First-principles data

At the PBE+D4 level, NaAg2PS4 (I-4) shows an energy relative to the I-42m order of 46.94 meV/atom.
At the PBE+D3 level, LaBiAl2O6 (P4/nbm) (remark: doubtful: it includes the strain energy of another functional's geometry) shows an energy relative to the I-42m order of 3.355 meV/atom.